Calculated properties

SiPBr (space group Ima2), using the SiPI cell parameters | hybrid DFT (HSE06) | calculated band-gap energy: 1.91 eV
sodium niobium selenide NaNbSe2 (space group P63/mmc) | DFT-PBEsol | elastic tensor component C33: 114.4 GPa | elastic tensor component C44: 36.69 GPa